DFT results

Ni3Ga3Si4 (Im-3m, no. 229)
functional: DFT-r2SCAN
calculated band-gap energy: 0.00 eV

Ba2Sc8In2Si2O3 (I4/mmm, no. 139)
functional: DFT-r2SCAN
surface energy for the energetically favored orientation and termination: 0.21 J m⁻²
electron work function for the energetically most favorable surface orientation and termination: 2.30 eV

Ac2TiO5 (Pna21), O vacancy
functional: the study of a defect (r2SCAN, against HSE06's band edges)
formation energy of V_O at midgap in the O-poor limit: -2.90 eV

Hf3Sb2 (I4/mmm, no. 139)
functional: DFT-r2SCAN
calculated band-gap energy: 0.00 eV

AlNbCl8 (Immm)
functional: r2SCAN+rVV10
formation energy from the elements: -1.66 eV/atom

Lu2WO6 (001) surface (P2/c, no. 13)
functional: DFT-r2SCAN
surface energy σ: 1.24 J m⁻²

Mg2Ru3Al2 (001) surface (I4/mmm, no. 139)
functional: DFT-r2SCAN
surface energy σ: 0.55 J m⁻²

Y2Te2O7 (P2/c)
functional: DFT-r2SCAN
formation energy from the elements: -2.37 eV/atom

YHgHf2N2 (P63/mmc, no. 194), V_{N}[0] center
functional: DFT-r2SCAN
vacancy-induced Δμ_tot: 0.00 μ_B

Zr2NiCuInSn (R3m, no. 160)
functional: DFT (LDA)
average volume per atom: 18.5 Å^3/atom

CaNiSi2 (Cmcm, no. 63)
functional: DFT-PBEsol
average volume per atom: 16.4 Å^3/atom

Li4Ca3Si2N6 (C2/m)
functional: r2SCAN+rVV10
average volume per atom: 11.0 Å^3/atom

Mo3In (Pm-3n, no. 223)
functional: DFT-r2SCAN
average volume per atom: 16.5 Å^3/atom

Ti5ZnSb3 (P63/mcm, no. 193), O_{i} center
functional: DFT-PBEsol
binding energy (BE) of one additional O atom: 2.05 eV
change in cell volume induced by one extra oxygen atom: 13.3 Å3
change in total magnetization of the cell upon insertion of one O atom: 0.00 μ_B

Ni16GaSi31 (I-43m, no. 217)
functional: DFT (LDA)
total magnetic moment per atom: 0.00 μB/atom

2H-NbSe2, scheme: MBD-FI, parts: layers
functional: HSE06 without dispersion (on r2SCAN+rVV10's structures)
E_exf (HSE06, no dispersion): -2.4 meV/Å^2